With r2SCAN meta-GGA, we obtain for AgInPd₂Sc₄ [R3̄m] an E_form of -0.65 eV/atom.
With HSE06 hybrid DFT, we obtain for Sr2CaPbS4 [P2/m] an E_form of -1.88 eV/atom.
With PBEsol+D3(BJ), we obtain for Ag2BiSbF8 [I4/mmm] an E_form of -1.84 eV/atom.
With PET-OMat-S (machine-learned potential), we obtain for Co₃Hf₂Zr [P4/mmm] an E_form of -0.37 eV/atom.
With PET-MAD-S 1.6 (machine-learned potential), we obtain for Ge4C [R-3m] an E_form of 0.48 eV/atom.
With r2SCAN meta-GGA, we obtain for Ba₃CaCd₈Sr₄ [R3m] an E_form of -0.26 eV/atom.
Calculations on Be₂LiNaP₂ [P3̄m1] with MACE-MPA-0+D3(BJ) (machine-learned potential) yield an E_form of -0.51 eV/atom.
Calculations on Cu₂I₃Rb [Pnma] with r2SCAN meta-GGA yield an E_form of -0.84 eV/atom.
With DFT (PBEsol), we obtain for FeLiO₆PbSn [R3] an E_form of -1.49 eV/atom.
With r2SCAN+SOC, we obtain for C₂CsN₅ [C2/c] (remark: doubtful: it includes the strain energy of another functional's geometry) an E_form of 0.02 eV/atom.
Calculations on Cd3Zn3TeS3Se2 [Cm] with DFT (PBEsol) yield an E_form of -0.61 eV/atom.
Calculations on SrAu3Si2 [C2/m] with DFT (PBEsol) yield an E_form of -0.45 eV/atom.
With r2SCAN meta-GGA, we obtain for Cu₂RuTa [I4/mmm] an E_form of -0.11 eV/atom.
Calculations on Au₂Mg₃Zn [P4/mmm] with r2SCAN+SOC (remark: doubtful: it includes the strain energy of another functional's geometry) yield an E_form of -0.44 eV/atom.
Calculations on CaMn2NP [Cmcm] with BEEF-vdW (remark: doubtful: it includes the strain energy of another functional's geometry) yield an E_form of -0.75 eV/atom.
Calculations on O₄TiW [P2₁] with r2SCAN+rVV10 yield an E_form of -2.63 eV/atom.
With r2SCAN meta-GGA, we obtain for KNa₃Nb₄O₁₂ [Im3̄m] an E_form of -2.78 eV/atom.
Calculations on a 2D sheet of MoS₂Se₂Ta [P2/m] (1 layer) with PET-MAD-S 1.6 (machine-learned potential) (remark: doubtful: it includes the strain energy of another functional's geometry) yield an E_form of -0.96 eV/atom.
With DFT-LDA, we obtain for MgZnGa4Se6Te2 [C2] an E_form of -0.57 eV/atom.
Calculations on B₄NbTi₂ [Immm] with DFT (PBEsol) yield an E_form of -0.96 eV/atom.
With r2SCAN meta-GGA, we obtain for Cu₄Ge₂Si₂Y₃ [Cm] an E_form of -0.69 eV/atom.
Calculations on Mg2FeGa3 [Cmcm] with optPBE-vdW (remark: doubtful: it includes the strain energy of another functional's geometry) yield an E_form of -0.15 eV/atom.
With DFT (PBEsol), we obtain for Fe₂Ga₃Ir₄Pd₂Ti₄Zn [Fmm2] an E_form of -0.67 eV/atom.
With r2SCAN meta-GGA, we obtain for CaNi2In2 [I4/mmm] an E_form of -0.23 eV/atom.